Calculated properties

Crystal, Symmetry, System, Functional, Remark, Result
CuSi₂P₃, Cmc2₁, -, HSEsol, -, formation energy from the elements -0.27 eV per atom
HgZn₂Te₃, Cmc2₁, -, "HSE06, with r2SCAN's spin-orbit correction", -, theoretical band gap energy Eg of the photodiode material 1.11 eV
ZrPo₃, P2₁/m, -, r2SCAN+rVV10, -, formation energy from the elements -0.57 eV per atom
BeMnO2, I-42d, temperature: 300, Boltzmann equation in r2SCAN+U, without scattering by spins, "r2SCAN+U BTE lattice thermal conductivity κ_lat at 300 K, averaged over x, y and z 22.90 W/mK; lattice thermal conductivity along the least conductive direction at 300 K (r2SCAN+U) 19.7 W/mK; lattice thermal conductivity anisotropy κ_max/κ_min at 300 K (r2SCAN+U, BTE) 1.24"
CsHf₃Bi₄As, P6/mmm, spin-orbit: if heavy, "the Boltzmann equation for a metal (r2SCAN, scaled by Ziman's formula, with PBEsol's spin-orbit correction)", -, "r2SCAN Ziman electron-phonon resistivity at 77 K, SOC-corrected where applicable 12.56 μΩ-cm"
CaMg₄PdAl, Cmcm, -, DFT (r2SCAN), -, mean atomic volume 21.5 A^3/atom
Zr2WO6, P42/nmc, -, r2SCAN+U, -, formation energy from the elements -3.17 eV per atom
TlPbZrNbO₆ (112̄0) surface, R3m, -, DFT (r2SCAN), -, ionization energy 5.70 eV
LaLu₃Te₆ (001) surface, C2/m, -, DFT (r2SCAN), -, surface energy γ 0.49 J/m²
AuGaTe₂, Ibam, "temperature: 600, bands: hse06, carriers: electrons, doping: 19", "AMSET without the carriers' screening of phonons (r2SCAN's bands fitted to HSE06's, with spin-orbit coupling)", -, "AMSET thermopower at n = 10¹⁹ cm⁻³ and T = 600 K -207 uV/K; AMSET power factor at 600 K and optimal electron doping 13.4 μW/(cm K²); peak n-type thermoelectric power factor S²σ at 600 K along the most favorable axis, from AMSET 15.6 μW/(cm K²); n-type power factor anisotropy at 600 K (AMSET, best-axis peak over worst-axis value at the same doping) 1.7; peak dimensionless figure of merit for electron carriers at 600 K with an assumed phonon thermal conductivity κph 0.56"
monoclinic HfO₂, -, -, DD-r2SCANH with spin-orbit coupling, -, energy by which the lowest direct gap exceeds the band gap with the DD-r2SCANH functional 0.07 eV
MnTiN₂, P2/c, -, DFT (r2SCAN), -, crystallographic density Dx 5.42 g cm⁻³; E_compound − E_competing phases 71 meV per atom; atomization energy per atom 5.57 eV per atom; N(EF) 0.06 per eV per atom